DFT results

| Formula | Symmetry | System | Theory | Remark | Result |
|---|---|---|---|---|---|
| IGZO (InGaZnO₄) | P2/m, No. 10 | Si_Ga-Oᵢ associate, Ga and Zn ordered in rows, charge 0, spin 1/2, about C1 symmetry, nucleus: Zn with 5 O at 2.00 to 2.28 Å, 2.36 Å from the atom with the most spin | PBEsol on HSE06 geometries | this charge is never the stable one | quadrupole coupling eQVzz/h of ⁶⁷Zn -10.7 MHz; net spin on the atom (in its Voronoi cell) 0.020 electrons |
| H at the Σ13 (31-40)[0001] symmetric tilt grain boundary in hcp Ru | - | one solute atom per 0.83 nm² | r2SCAN | not checked against measurements; the host has moments that may be an artifact | free-surface segregation energy from an interstitial site in bulk Ru (negative if bound) (solute left where the cleavage finds it) -0.84 eV |